crystal, space group, system, functional, average volume per atom [Å³/atom]
ordered HgS0.25Se0.25Te0.5, "I-4, No. 82", "(100) biaxial strain, ε = +1.6%", DFT (r2SCAN), 32